According to r2SCAN+rVV10//rev-vdW-DF2, the reaction cyclo[CH(O)CHCHCHCH]* → cyclo[CCHCH(O)CHCH]* + H* on Ru(10-11) (remark: the same calculation in rev-vdW-DF2 missed its lab check) has an activation energy from the adsorbed reactant of 0.60 eV.

According to rev-vdW-DF2, the bond scission of adsorbed CH3F that gives CH3* and F* on molybdenum (111) (remark: this method missed its lab check) has an activation energy from the adsorbed reactant of 0.64 eV and an apparent activation barrier, referenced to the gas-phase reactant of 0.24 eV.

At the RPBE//rev-vdW-DF2 level, the bond scission of adsorbed SiHCl that gives SiH* and Cl* on rhodium (111) shows an activation energy from the adsorbed reactant of 0.15 eV.